Computed values

| Compound | Space group | Case | Functional | Remark | Result | experimental value |
|---|---|---|---|---|---|---|
| In1 Sb1 Se3 | C2/m | - | PBEsol+D3(BJ) | - | near-Fermi-level density of states (DOS, window half-width ≈ 0.2 eV) 0.198 states/eV per atom | - |
| Cu3 Ni3 Sn2 | R3m | under an applied pressure of 3 GPa | rVV10 | - | calculated Eg 0.0 eV | - |
| Ni3 Pd2 Pt1 Si3 | Pm | - | optB88-vdW | - | formation energy from the elements -0.5 eV atom⁻¹ | - |
| Nb1 O5 Ta1 | Pm | uniaxial [001] strain of -3% | vdW-DF-cx | - | harmonic average of the effective mass of holes over crystal directions 1.914 m0 | - |
| Ga1 Sn3 V2 Zr3 | P63/mcm | - | DFT-PBE | - | magnetization M 0.0 μ_B/atom | - |
| Pb3 S8 Si1 | R-3m | - | PET-OMAD-S (machine-learned potential) | - | formation energy from the elements -0.1 eV atom⁻¹ | - |
| ordered InGa0.5Al0.5O3 | R3 | at the lattice parameters of Sc2GaAlO6 | DFT-PBEsol | - | harmonic average of the effective mass of holes over crystal directions 1.959 m0 | - |
| Li3 Pt1 | Fm-3m | - | PET-MAD-S 1.6 (machine-learned potential) | - | lowest optical-branch frequency at the BZ center (negative for an imaginary mode) 202.4 1/cm | - |
| ordered Si0.5Ge0.5 | P21/m | - | GFN1-xTB (tight binding) | - | calculated Eg 0.3 eV | Si0.5Ge0.5 (alloy, amorphous): optical gap 1.45 eV (film, hydrogenated a-Si,Ge:H, about 50 at.% Ge, glow discharge, Tauc plot) |
| Sr2ZrTiO6 | P4mm | - | DFT (LDA) | doubtful | mean distance d_avg of the 4 nearest atoms from the Sr site 2.612 Å | - |
| C2 N2 Ti3 V1 | R3m | (0001) in-plane biaxial strain of -3% | DFT-PBE | - | near-Fermi-level density of states (DOS, window half-width ≈ 0.2 eV) 0.391 states/eV per atom | - |
| F4 Pb1 Sr1 | R-3m | (0001) in-plane biaxial strain of -2% | DFT-PBE | - | mean atomic volume 17 Å^3/atom | - |